Simulation summary

[hybrid DFT (HSE06)] Si2CN4 (space group Aea2), P_Si (remark: the host's gap may be too narrow; this method missed its lab check): transition level (+1/-1) above Ev = 3.79 eV, transition level (+1/-1) below Ec = 2.02 eV
[HSE06 ΔSCF on r2SCAN+rVV10 geometries] hydroxylated m-HfO2(-111) slab with 2.3 singly coordinated and 2.3 bridge-bonded OH groups per nm² of surface, C atom (in C8H13HfO; bonded to 3 C and Hf) of the adsorbed product of the step O-H* + Hf(MeCp)2Me(OMe) → O-Hf(MeCp)Me(OMe)* + MeCpH, at a coverage of 0.76/nm² (remark: not checked against measurements; the product may have lower forms): core-level C 1s binding-energy shift (relative to C bonded to 3 C and Hf in gaseous Hf(MeCp)2Me(OMe)) = -0.15 eV
[r2SCAN + T-matrix and Boltzmann transport] 3C-SiC, Cd_Si, N_defect = 1e20 cm^-3, charge state -2, free-carrier scattering omitted (remark: this method missed its lab check on dopants that give free carriers; the defect's scattering is probably a little low; may not be converged in the phonon mesh): lattice contribution to thermal conductivity at 300 K including boundary scattering with Lb = 20 nm = 30.3 W m-1 K-1, lattice contribution to thermal conductivity at 300 K including boundary scattering with Lb = 100 nm = 66.7 W m-1 K-1, lattice contribution to thermal conductivity at 300 K including boundary scattering with Lb = 1000 nm = 106 W m-1 K-1
[DFT (r2SCAN)] polar Pca2₁ phase of ZrO2 with 6.25 cat.% Mg and compensating vacancies on 3.12% of O sites, (001) epitaxial film, +2% biaxial strain, alloy modeled by one Zr30Mg2O62 SQS (remark: not checked against measurements; the polar phase is strongly distorted): calculated band gap Eg (counting any defect levels) = 4.23 eV
[r2SCAN + a Boltzmann size-effect model] AlB2-type MgB2 (space group P6/mmm), (0001) top surface, current along [11-20], single crystal with fully diffuse surfaces (remark: not checked against measurements; its bulk resistivity comes from a calculation that missed its lab check): 295 K resistivity of a 5 nm-thick film = 14.9 uOhm cm, 295 K resistivity of a 10 nm-thick film = 11.4 uOhm cm, 295 K resistivity of a 20 nm-thick film = 9.10 uOhm cm
[r2SCAN+rVV10] bare Ir(111) slab, C atom (in C4O4W; bonded to O and W, and to Ir of the surface) of reacted W(CO)6 (split into C4O4W (on Ir) and 2 × CO (on Ir)), at a coverage of 0.98/nm² (remark: other products may be lower): internuclear distance of the carbon-oxygen bond = 1.18 Å, internuclear distance of the carbon-tungsten bond = 2.21 Å, d(C–Ir_surf) = 1.99 Å, height above the topmost non-hydrogen atom of the adsorbate-free surface = 2.2 Å
[DFT (r2SCAN)] ZnTe (space group F-43m), Fe on Zn's site at the intrinsic stacking fault on (111), charge state +1: iron Bader net charge at the nearest site to the fault plane = 0.85 e, distance between iron and its closest atom, for Fe on the site nearest the fault plane = 2.617 Å, iron Bader net charge away from the fault (bulk-like site) = 0.84 e, Fe nearest-neighbour distance far from the fault plane = 2.618 Å
[HSE06 on r2SCAN geometries] amorphous InGaZnO4 (cooled at 270 K/ps), Zn atom (bonded to 4 O at 1.95 to 2.07 Å), defect-free, quenched sample 5 (remark: such values missed their lab check; a learned potential made the glass): ⁶⁷Zn quadrupole coupling C_Q (eQV_zz/h) = 21.2 MHz
[LC-ωPBE-D3(BJ)/SMD//B3LYP-D4] aqueous exchange reaction with reactants H3PO4 + V(O)(OH)2(OV(O)(OH)2) and products V(O)(OH)2(OP(O)(OH)2) + V(O)(OH)3, solutes in molecular (undissociated) form, 1 M in pure water, implicit solvation only (remark: checked against only a few measurements): G(products) − G(reactants) at 25 °C = 2.9 kJ/mol
[ωB97X-D3(BJ)] gas-phase abstraction Ir(EtCp)(chd) + H → Ir(cyclo[C(CHCH3)CHCHCHCH])(chd) + H2, chd: 1,3-cyclohexadiene: entropy change of the reaction at 298 K and 1 bar = 29.3 J/(mol K), ZPE contribution to the enthalpy of reaction = -11.7 kJ/mol
[PBEsol (partly with r2SCAN force constants) + T-matrix and Boltzmann transport] MgO (space group Fm-3m), C_Mg, defect charge +2, C in a relaxed off-site position, scattering by free carriers excluded, 1e20 defects per cm³ (remark: the same calculation in r2SCAN missed its lab check on dopants that give free carriers; the defect's scattering is probably a little low): mean phonon-defect scattering rate at 2 THz (force-constant perturbation only) = 4.9 ns⁻¹, mean phonon-defect scattering rate at 3 THz (force-constant perturbation only) = 21 ns⁻¹, mean phonon-defect scattering rate at 4 THz (force-constant perturbation only) = 64 ns⁻¹, mean phonon-defect scattering rate at 6 THz (force-constant perturbation only) = 220 ns⁻¹, mean phonon-defect scattering rate at 8 THz (force-constant perturbation only) = 250 ns⁻¹, mean phonon-defect scattering rate at 12 THz (force-constant perturbation only) = 280 ns⁻¹
[DFT (r2SCAN)] amorphous In-Ga-Zn-O (In:Ga:Zn = 2:1:2), In atom (bonded to 5 O; 3.79 Å from the defect) at interstitial H (charge +1; as a hydroxyl; nearest metals Zn at 2.4 Å, In at 2.5 Å, Ga at 2.5 Å, Ga at 2.5 Å and Zn at 2.6 Å) (remark: not checked against measurements; a learned potential made the glass; without the cell's charged background, about 0.2 eV higher per unit of positive charge; with the core hole its sign may differ): In 1s binding energy shift in the initial-state approximation, relative to the In mean in the pristine film = -0.18 eV, initial-state In 1s core-level binding energy shift relative to the same atom in the defect-free structure = -0.03 eV
[r2SCAN + spin-orbit coupling] SnCuLa (space group P6_3/mmc), r2SCAN lattice parameters and atomic positions: ballistic-limit conductance per cross-sectional area, current crossing the (0001) plane = 0.0650 ×10¹⁵ S/m², ballistic-limit conductance per cross-sectional area, current crossing the (10-10) plane = 0.131 ×10¹⁵ S/m², ballistic-limit conductance per cross-sectional area, current crossing the (11-20) plane = 0.134 ×10¹⁵ S/m², ballistic-limit conductance per cross-sectional area, current crossing the (10-11) plane = 0.124 ×10¹⁵ S/m²
[transition-state theory on rev-vdW-DF2//r2SCAN+rVV10] Ru(0001) (clean surface), reaction CoCp(CO)2 → Co(C5H5)(CO)* + CO* (CoCp(CO)2 = dicarbonyl(cyclopentadienyl)cobalt) at a full inhibitor layer of acetylacetone (enol) (bound by Hacac → C5H7O2* + ½ H2; 2.5 per nm²), surface cell area 1.57 nm², p = 10 Pa (remark: not checked against measurements; from a constrained structure, not a true saddle; its electronic state is in doubt; the inhibitors move aside, over an unknown barrier; the top may be a constrained point on the way into the layer; with estimated vibrations): log10 of the rate constant from the adsorbed state in s⁻¹ at 250 °C = 3.0
[PBEsol (partly with r2SCAN force constants) + T-matrix and Boltzmann transport] wurtzite AlN, Au_Al, q = +1, S = 3/2, n_def = 1×10²⁰ cm⁻³, without phonon–carrier scattering, orientational average (remark: the same calculation in r2SCAN missed its lab check on dopants that give free carriers; the defect's scattering is probably a little low; leaves out scattering by the defect's spin or reorientation; from a small supercell, whose images affect the defect strongly): lattice contribution to thermal conductivity at 300 K including boundary scattering with Lb = 20 nm = 27.7 W m-1 K-1, lattice contribution to thermal conductivity at 300 K including boundary scattering with Lb = 100 nm = 56.9 W m-1 K-1, lattice contribution to thermal conductivity at 300 K including boundary scattering with Lb = 1000 nm = 85.3 W m-1 K-1
[r2SCAN ΔSCF on r2SCAN+rVV10 geometries] bare α-Al2O3(0001), N atom (bonded to 2 H and N) of intact adsorbed N2H4, coverage 0.73 per nm²: N 1s binding energy (referenced to the vacuum level of the adsorbate-free surface, calibrated to one measured line) = 405.86 eV
[B3LYP-D4/C-PCM] the fifth transition state in the aqueous cleavage of the Si-N bond of Si(NH2)2F-NHSiH3 (a cluster model of silicon nitride) by acetic acid, 3 further explicit waters, etchant at 1 mol/L, associative path; at this point: H transfer: Si–N(leaving group) distance = 1.894 Å, imaginary frequency magnitude = 492 cm-1
[ωB97M-V//PBE0-D3(BJ)] gas-phase reaction W(OEt)5 → W(OEt)4 + OEt (remark: not checked against measurements): DH_298 (bond dissociation enthalpy) = 313.3 kJ/mol, G(products) − G(reactants) at 298 K and 1 bar = 254 kJ/mol, G(products) − G(reactants) at 500 K and 1 bar = 213 kJ/mol, G(products) − G(reactants) at 700 K and 1 bar = 173 kJ/mol
[ωB97M-V/C-PCM//B3LYP-D4] the aqueous cleavage of the Ge-H bond of Ge(OH)3-H by HF, 3 further explicit waters, etchant at 1 mol/L, an alternative to the lowest path found, associative path (remark: this method missed its lab check; ωB97M-V's barriers for Ge and SiGe are far above those from measured etch rates): Gibbs free energy barrier at 25 °C (largest rise from the reactants or any preceding minimum) = 130.6 kJ/mol
[DD-r2SCAN] α-quartz GeO2 (space group P3121), Al on Ge's site, in its lowest form at each charge (remark: not checked against measurements): relaxation volume of the defect with charge 0 = 4.3 Å3
[DFT (r2SCAN)] amorphous In-Ga oxide (In:Ga = 1:5), Ga atom (neighbours O at 1.87, 1.92, 1.98 and 2.00 Å; H at 1.68 Å; nearest metal Ga at 2.95 Å; 1.68 Å from the defect) at an O vacancy holding two H (charge 0; as two H on metals; the missing O was bonded to 1 In and 3 Ga; nearest metals Ga at 2.1 Å, Ga at 2.1 Å, In at 2.3 Å, Ga at 2.8 Å and In at 3.5 Å) (remark: such values missed their lab check; a learned potential made the glass): ⁷¹Ga quadrupolar coupling constant C_Q = 13.6 MHz, ηQ = 0.45
[LAK on r2SCAN geometries] a-InZnO (In:Zn = 1:3), O atom (bonded to 1 In and 3 Zn at 1.90 to 2.13 Å), non-defective cell, melt-quench realization 2 (remark: such values missed their lab check; a learned potential made the glass): ¹⁷O quadrupolar coupling constant C_Q = 1.72 MHz
[ωB97X-D3(BJ)] gaseous Hf(EtCp)(NMe2)3⁺, doublet, cation of: tris(dimethylamido)(ethylcyclopentadienyl)hafnium: minimum bond angle θ(N–Hf–N) = 101 °, maximum bond angle θ(N-Hf-N) = 111 °
[transition-state theory on rev-vdW-DF2//r2SCAN+rVV10] Mo(110) (clean surface), reaction [C4H7O]* + Hf(NMe2)4 → NMe2* + [C4H7O]Hf(NMe2)3* (Hf(NMe2)4 = tetrakis(dimethylamido)hafnium) at a full inhibitor layer of butanal (bound by butanal → C4H7O* + ½ H2; 5.9 per nm²), less one molecule per cell,, surface cell area 1.54 nm², p = 10 Pa (remark: not checked against measurements; from a constrained structure, not a true saddle; the final products' energy is unknown; with estimated vibrations): common logarithm of the net per-site reaction rate in s⁻¹ at 150 °C, competition from other reactions ignored = -49.0, common logarithm of the net per-site reaction rate in s⁻¹ at 250 °C, competition from other reactions ignored = -40.9, common logarithm of the net per-site reaction rate in s⁻¹ at 350 °C, competition from other reactions ignored = -35.3
[r2SCAN+rVV10] gaseous trimethoxo(pentamethylcyclopentadienyl)titanium (Ti(C5Me5)(OMe)3), O atom (bonded to C and Ti; one of 3 alike), isolated-molecule calculation: internuclear distance of the oxygen-carbon bond = 1.40 Å, internuclear distance of the oxygen-titanium bond = 1.83 Å
[DD-PBE0 on r2SCAN+rVV10 geometries] perovskite SrTiO3:Sn (4 Sn_Ti per 8 f.u.), one quasi-random cell, stress-free, space group Cc (remark: not checked against measurements): calculated band gap Eg = 4.61 eV
[rev-vdW-DF2//r2SCAN+rVV10] W(110) (clean surface), reaction MoCp2H2 → MoH(C5H5)2* + H* (MoCp2H2 = bis(cyclopentadienyl)dihydridomolybdenum) at a full inhibitor layer of butanethiol (bound by BuSH → C4H9* + S* + ½ H2; 2.7 per nm²), supercell area of 1.48 nm² (remark: not checked against measurements; a spectator ligand has slipped on or left its metal; the inhibitors move aside, over an unknown barrier): final-state energy with products adsorbed, relative to reactants at infinite separation = -0.49 eV
[RPBE on r2SCAN geometries] TaSi2 (space group P6_222), diffusion of interstitial Ge (remark: not checked against measurements): migration barrier Em (∥ [001]) = 0.81 eV, 3D migration barrier = 1.20 eV, E_sol of Ge at the highest saddle point (μ_Ge = E_bulk) = 5.40 eV, relative energy of the true interstitial configuration, referenced to the most stable configuration with the atom on a host site = 0.47 eV, activation energy for migration as a true interstitial, with no stop on a host atom's site = 1.50 eV
[B2GP-PLYP-D3(BJ)//ωB97X-D3(BJ)] gaseous S(OH)(OEt), name: ethoxo(hydroxo)sulfur (remark: not checked against measurements): ionisation energy (vertical) = 8.80 eV, adiabatic IP = 8.19 eV, EA (adiabatic, to the rearranged anion) = 1.26 eV, vertical electron detachment energy of the rearranged anion = 2.00 eV
[PBE0-D3(BJ)//ωB97X-D3(BJ)] the gas-phase dissociation Co(O)H2 → Co(O)H + H (remark: not checked against measurements; the double hybrid and the other functionals disagree; a species has a lower, rearranged form; the neutral has a lower form): dissociation energy at 0 K = 1.24 eV
[LAK with a full core hole on r2SCAN geometries] amorphous In-Ga-Zn-O (In:Ga:Zn = 2:1:1), O atom (neighbours In at 2.08 Å (which has 6 O), In at 2.16 Å (5 O), In at 2.26 Å (5 O), In at 2.26 Å (6 O)), defect-free, melt-quenched sample 3, broadened by 1 eV, energy scale aligned to the experimental peak of ZnO (remark: such values missed their lab check; a learned potential made the glass): rising-edge energy at 0.25 Mb in the O K-edge absorption spectrum = 531.38 eV, O K-edge XAS intensity-weighted average energy (IWAE, 528–548 eV) = 538.20 eV, oxygen K-edge absorption peak energy (1st of 3 peaks) = 532.9 eV, O K-edge photoabsorption peak location (no. 2 of 3) = 536.1 eV, O K-edge XANES peak position (peak 3 of 3) = 538.4 eV
[transition-state theory on rev-vdW-DF2//r2SCAN+rVV10] amorphous SiO2 with 4.1 OH per 100 Å² of surface, butylamine adsorbed, surface cell area 1.45 nm², p = 10 Pa (remark: not checked against measurements; one patch of a glass that a learned potential made; the slab has a lower form): log10 θeq of the intact molecule at 250 °C, neglecting reactions = -2.0